First-principles data

rock-salt ZnO (Fm-3m) by GW (G0W0@PBE) → calculated minimum direct band gap 3.262 eV [lab value: ZnO (wurtzite, P63mc): band gap 3.2 eV]
tetragonal ordered CaSn$_{0.5}$Ge$_{0.5}$F$_4$ (P4mm), at 2 GPa by HSE06 → calculated minimum direct band gap 4.662 eV
orthorhombic Ni$_3$Rb$_2$S$_4$ (Fmmm) by HSE06 → calculated minimum direct band gap 2.621 eV
ScGaN2 (P-4m2), +1.5% uniaxial strain along [100] by GLLB-SC → calculated minimum direct band gap 4.220 eV
AlBN2 (P-3m1), at 4.5 GPa by PBEsol+D3 → calculated minimum direct band gap 1.551 eV
cubic BiTaK$_2$O$_6$ (Fm$\bar{3}$m), using the K$_2$TaNbO$_6$ cell parameters by HSE06@PBE → calculated minimum direct band gap 3.217 eV
tetragonal Cd$_2$PbF$_6$ (I4/mmm), +1.5% biaxial strain parallel to (001) by HSE06@PBE → calculated minimum direct band gap 4.767 eV
cubic C (Ia$\bar{3}$) by HSE06 → calculated minimum direct band gap 3.499 eV [lab value: C (diamond, Fd-3m): smallest direct gap 7.3 eV (298 K)]
LuScAl2O6 (P21/c) by PBE0+D3(BJ) → calculated minimum direct band gap 5.566 eV
tetragonal ordered Ba$_{0.5}$Ca$_{0.5}$TiO$_3$ (P4mm) by PBE → calculated minimum direct band gap 2.107 eV
wurtzite BeTe by WC → calculated minimum direct band gap 2.757 eV [lab value: BeTe (F-43m): smallest direct gap 4.2 eV]
tetragonal PbCdO$_2$ (P4mm), at 6 GPa by HSE06@PBE → calculated minimum direct band gap 2.343 eV
tetragonal HfBa$_2$O$_4$ (I4/mmm), ε_[001] = -2%, uniaxial by GLLB-SC → calculated minimum direct band gap 6.353 eV
InGa2AlO6 (R3), +2% uniaxial strain along [0001] by HSE06@PBE → calculated minimum direct band gap 3.971 eV
monoclinic Ta$_2$YLaO$_8$ (C2), +1.5% biaxial strain parallel to (001), zero out-of-plane strain by PBEsol → calculated minimum direct band gap 4.186 eV
orthorhombic ordered Hf$_{0.25}$Ti$_{0.75}$O$_2$ (Immm) by GFN1-xTB (tight binding) → calculated minimum direct band gap 1.506 eV